Calculated properties

crystal, space group, case, functional, result
KCa2Y2Mg2Co6Si6, I4/mmm, -, r²SCAN+rVV10, total magnetic moment per atom 0.0 μ_B/atom
ScFePd2, I4/mmm, (100) surface, r2SCAN, workfunction 4.0 eV
CsNdSe2, P6_3/mmc, -, r²SCAN+rVV10, E_f -2.0 eV per atom
NaLi2Sc4Mo5Co2, P4/mmm, -, r2SCAN, average volume per atom 19 Å³/atom
Bi2P3N7, P-421m, -, r2SCAN, ρ 6.92 g/cm3; energy relative to the most stable decomposition products 47 meV per atom; energy of cohesion 4.26 eV per atom
Mg2Sn5Te8, P-3m1, -, "r²SCAN+rVV10, harmonic", "min. optical phonon freq. at Γ (DFT-r2SCAN, neg. if imag.) 14 cm^-1; r2SCAN frequency of the highest-lying Γ phonon before the LO-TO correction 294 cm^-1; lowest cell-doubling phonon frequency (r2SCAN, negative if imaginary) -9 cm^-1; maximum phonon frequency (r2SCAN) 300 cm^-1"
KMg2BiTe, Pnma, -, HSE06+D3, computed SOC-corrected band gap 1.23 eV; energy relative to the most stable decomposition products 29 meV per atom
InAl2N3, Cmc2_1, -, r²SCAN+rVV10, shear modulus of elasticity 103 GPa; Young modulus 261 GPa
CaAl2O4, P21/c, (100) surface, r2SCAN, E_surf 1.4 J/m2
Ge2Ru3O10, Cmmm, -, r2SCAN, maximum local magnetic moment 0.86 μB; magnetic polarization J 0.00 T; absolute DOS spin polarization at EF 15 %
RbBa2Sr2Ca2H5S4, Ccce, -, r²SCAN0, E_f -1.5 eV per atom
Ba10V6O25, P-6, -, HSE06, computed minimum direct energy gap 3.85 eV; ρ 4.59 g/cm3; energy relative to the most stable decomposition products 1 meV per atom